crystal & case & functional & remark & result \\
\hline
amorphous In-Ga-Zn oxide (In:Ga:Zn = 5:1:3) & O atom (bonded to 2 In and 2 Zn; 3.85 Å from the defect) at interstitial H (charge +1; as a hydroxyl; nearest metals Zn at 2.2 Å, Ga at 2.4 Å, In at 2.5 Å, In at 2.8 Å and In at 2.9 Å) & HSE06 on r2SCAN geometries & such values missed their lab check; a learned potential made the glass & C_Q(¹⁷O) 2.14 MHz \\
underdense amorphous InGaZnO4 of density 5.53 g/cm³ & O atom (bonded to 1 In and 2 Ga; 2.67 Å from the defect) at an O vacancy holding one H (charge -1; as H on metal; the missing O was bonded to 2 In, 1 Ga and 1 Zn; nearest metals Zn at 1.6 Å, In at 2.0 Å, In at 2.7 Å, Ga at 3.3 Å and Zn at 3.4 Å) & r²SCAN & such values missed their lab check; a learned potential made the glass; metals trap two of the electrons, and in HSE06 such forms are almost never as stable as charge +1; includes a lasting rearrangement of the glass; the sign means little, as η is near 1 & C_Q(¹⁷O) 3.62 MHz; EFG asymmetry parameter η 1 \\
amorphous In-Ga-Zn oxide (In:Ga:Zn = 1:2:1) & O atom (bonded to 1 In, 1 Ga and 1 Zn at 1.84 to 2.10 Å), defect-free, quenched sample 3 & r²SCAN & such values missed their lab check; a learned potential made the glass & C_Q(¹⁷O) 5.47 MHz; EFG asymmetry parameter η 0.40 \\
amorphous indium gallium zinc oxide with an atomic ratio of In:Ga:Zn = 3:2:1 & O atom (bonded to 3 In; 3.61 Å from the defect) at interstitial H (charge -1; as H on metal; nearest metals Zn at 1.8 Å, In at 1.9 Å, Ga at 2.9 Å, Zn at 3.1 Å and In at 3.1 Å) & HSE06 on r2SCAN geometries & such values missed their lab check; a learned potential made the glass; usually not the lowest form at this charge & C_Q(¹⁷O) 5.84 MHz \\
amorphous Ga2O3 & O atom (bonded to 3 Ga; 2.93 Å from the defect) at an O vacancy holding two H (charge +2; as one H on metal and a hydroxyl; the missing O was bonded to 3 Ga; nearest metals Ga at 1.8 Å, Ga at 1.9 Å, Ga at 2.4 Å, Ga at 3.1 Å and Ga at 3.5 Å) & LAK on r2SCAN geometries & such values missed their lab check; a learned potential made the glass & C_Q(¹⁷O) 4.90 MHz \\
amorphous indium gallium zinc oxide with an atomic ratio of In:Ga:Zn = 2:1:1 & O atom (bonded to 1 In, 1 Ga and 2 Zn at 1.83 to 2.56 Å), non-defective cell, melt-quench realization 4 & r2SCAN with semicore states & such values missed their lab check; a learned potential made the glass; the sign means little, as η is near 1 & C_Q(¹⁷O) -3.04 MHz \\
amorphous indium gallium zinc oxide with an atomic ratio of In:Ga:Zn = 4:2:3 & O atom (bonded to 1 In and 2 Ga at 1.86 to 2.15 Å), non-defective cell, melt-quench realization 2 & HSE06 on r2SCAN geometries & such values missed their lab check; a learned potential made the glass & C_Q(¹⁷O) 5.61 MHz \\
amorphous oxide of In and Zn in the atomic ratio 1:5 & O atom (bonded to 1 In and 3 Zn; 3.38 Å from the defect) at an O vacancy (charge 0; the missing O was bonded to 4 Zn; nearest metals Zn at 1.5 Å, Zn at 1.8 Å, Zn at 2.0 Å, Zn at 2.4 Å and Zn at 3.2 Å) & r²SCAN & such values missed their lab check; a learned potential made the glass & C_Q(¹⁷O) -2.30 MHz; EFG asymmetry parameter η 0.48 \\